Calculations on the reaction Ru(EtCp)2 → C14H17Ru* + H* (by C-H scission; Ru(EtCp)2 = bis(ethylcyclopentadienyl)ruthenium) at a full inhibitor layer of (dimethylamino)trimethylsilane (bound by SiMe3(NMe2) → SiC5H14N* + ½ H2; 2.0 per nm²), less one molecule per cell, on bare Rh(111) (0.99 nm² cell) with r2SCAN+rVV10 (remark: not checked against measurements; r2SCAN+rVV10's magnetism here may be an artefact) yield a transition-state energy relative to the separated reactants of -0.52 eV, a ΔE_TS = E_TS(with inhibitor) − E_TS(without inhibitor), best site on each surface of 1.34 eV and an adsorbed-product state energy with respect to the isolated reactants of -1.29 eV.
Calculations on the reaction Ir(MeCp)(chd) → Ir(chd)* + MeCp* (Ir(MeCp)(chd) = (1,3-cyclohexadiene)(methylcyclopentadienyl)iridium) on clean (0001) facet of Ru (slab cell with a surface area of 1.01 nm²) with optB88-vdW//r2SCAN+rVV10 (remark: r2SCAN+rVV10 missed its lab check on barriers; a higher saddle may lie on the way; crowded by its periodic images) yield a transition-state energy relative to the separated reactants of -2.89 eV.
With r2SCAN+rVV10, we obtain for the reaction AlMe3 → AlMe2* + Me* (AlMe3 = trimethylaluminium) at a full inhibitor layer of aniline (bound by aniline → C6H6N* + ½ H2; 2.7 per nm²), less one molecule per cell, on clean (110) facet of W (slab cell with a surface area of 1.48 nm²) (remark: not checked against measurements) a transition-state energy relative to the separated reactants of -1.97 eV, an energy barrier with respect to the adsorbed state of 0.11 eV and an adsorbed-product state energy with respect to the isolated reactants of -2.33 eV.
With r2SCAN+rVV10, we obtain for the reaction [C4H10O3Si]H* + Hf(NMe2)4 → [C4H10O3Si]Hf(NMe2)3* + HNMe2 (Hf(NMe2)4 = tetrakis(dimethylamido)hafnium) at a full inhibitor layer of butyltrihydroxysilane (bound by Si(nBu)(OH)3 + OH* → SiC4H11O3* + H2O; 4.2 per nm²) on a-HfO2 with an OH site density of 6.7 sites/nm² (slab cell with a surface area of 1.19 nm²) (remark: not checked against measurements; one patch of a glass that a learned potential made; the reference layer relaxed to a lower form) a transition-state energy relative to the separated reactants of -0.53 eV, an energy barrier with respect to the adsorbed state of 0.22 eV, an adsorbed-product state energy with respect to the isolated reactants of -1.33 eV and a ΔE_r for non-interacting reactants going to non-interacting products of -0.98 eV.
With r2SCAN+rVV10, we obtain for the reaction HfCl4 → HfCl3* + Cl* at a full inhibitor layer of (dimethylamino)trimethylsilane (bound by SiMe3(NMe2) → SiMe3(NMe2)*; 0.9 per nm²) on amorphous Al2O3 with 7.2 F per nm² (1.11 nm² cell) (remark: not checked against measurements; from a constrained structure, not a true saddle; one patch of a glass that a learned potential made; the slab has a lower form) a transition-state energy relative to the separated reactants of -0.78 eV, an energy barrier with respect to the adsorbed state of 0.65 eV and a ΔE_TS = E_TS(with inhibitor) − E_TS(without inhibitor), best site on each surface of 0.63 eV.
Calculations on the reaction Ru(tmm)(CO)3 → RuC7H6O3* (in which the surface's O-H bond parts; Ru(tmm)(CO)3 = tricarbonyl(trimethylenemethane)ruthenium) on hydroxylated hexagonal La2O3(0001), with 10.0 OH per nm² (1.20 nm² cell) with r2SCAN+rVV10 (remark: this method missed its lab check on barriers; the slab has a lower form; the surface has many forms, and lower ones may exist) yield a transition-state energy relative to the separated reactants of -0.19 eV.
Calculations on the reaction HfCp(NMe2)3 → C11H22HfN3* + H* (by C-H scission; HfCp(NMe2)3 = (cyclopentadienyl)tris(dimethylamido)hafnium) at a full inhibitor layer of (dimethylamino)dimethyl(octyl)silane (bound by SiMe2(nOct)(NMe2) → SiC12H28N* + ½ H2; 1.3 per nm²) on clean (111) facet of Cu (slab cell with a surface area of 1.48 nm²) with optB88-vdW//r2SCAN+rVV10 (remark: not checked against measurements; the inhibitors move aside, over an unknown barrier) yield a transition-state energy relative to the separated reactants of 0.48 eV, an energy barrier with respect to the adsorbed state of 1.48 eV and a ΔE_TS = E_TS(with inhibitor) − E_TS(without inhibitor), best site on each surface of 1.01 eV.
Calculations on the reaction MoCl5 → MoCl4* + Cl* at a full inhibitor layer of FC6H4NH2 (bound by FC6H4NH2 → C6H5NF* + ½ H2; 2.6 per nm²) on clean (110) facet of Mo (slab cell with a surface area of 1.54 nm²) with optB88-vdW//r2SCAN+rVV10 (remark: not checked against measurements; from a constrained structure, not a true saddle; the inhibitors move aside, over an unknown barrier) yield a transition-state energy relative to the separated reactants of -2.25 eV.
Calculations on the reaction [C4H9S]* + Ru(EtCp)(NC4H4) → EtCp* + [C4H9S]Ru(NC4H4) (Ru(EtCp)(NC4H4) = (ethylcyclopentadienyl)(pyrrolyl)ruthenium) at a full inhibitor layer of butanethiol (bound by BuSH → C4H9S* + ½ H2; 5.6 per nm²) on clean TiN(100) surface (slab cell with a surface area of 1.78 nm²) with optB88-vdW//r2SCAN+rVV10 (remark: not checked against measurements; from a constrained structure, not a true saddle; the reference layer relaxed to a lower form) yield a transition-state energy relative to the separated reactants of 8.06 eV.
With ωB97M-V//r2SCAN+rVV10, we obtain for the reaction [C6H5O3P]H* + HfCl4 → [C6H5O3P]HfCl3* + HCl at a full inhibitor layer of phenylphosphonic acid (bound by PhPO3H2 + OH* → PC6H6O3* + H2O; 3.4 per nm²), less one molecule per cell, on a-SiO2 with an OH site density of 4.1 sites/nm² (slab cell with a surface area of 1.45 nm²) (remark: not checked against measurements; from a constrained structure, not a true saddle; one patch of a glass that a learned potential made; the constraint may raise the top; the products lie above the transition state; the slab has a lower form) a transition-state energy relative to the separated reactants of -1.76 eV.
Calculations on the reaction O-H* + MoCl5 → O-MoCl4* + HCl at a full inhibitor layer of bis(dimethylamino)dimethylsilane (bound by SiMe2(NMe2)2 + H* → SiC4H12N* + C2H7N; 2.0 per nm²), less one molecule per cell, on amorphous MoO3 with 4.1 OH per nm² (a model of molybdenum's native oxide) (1.46 nm² cell) with HSE06-D3(BJ)//r2SCAN+rVV10 (remark: not checked against measurements; one patch of a glass that a learned potential made; the reference layer relaxed to a lower form; the top may be a constrained point on the way into the layer) yield a transition-state energy relative to the separated reactants of -0.99 eV and a ΔE_TS = E_TS(with inhibitor) − E_TS(without inhibitor), best site on each surface of -0.87 eV.
Calculations on the reaction Si-H* + MoOCl4 → Si-Cl* + MoHOCl3 on Si(110), with one H on each top Si atom (1.25 nm² cell) with rev-vdW-DF2//r2SCAN+rVV10 (remark: r2SCAN+rVV10 missed its lab check on barriers; the path was followed in a higher electronic state) yield a transition-state energy relative to the separated reactants of 0.69 eV.